First-principles data

B7ClO13Zn3 [R3c, no. 161] by r2SCAN (remark: signs depend on the cell's orientation) → second-harmonic coefficient (d22) -0.84 pm/V, second-harmonic coefficient (d33) 0.44 pm/V, second-harmonic coefficient (d31) 0.25 pm/V
Au3TaTe4 [P-43m] by r2SCAN (remark: signs depend on the cell's orientation) → second-harmonic coefficient (d14) 20.8 pm/V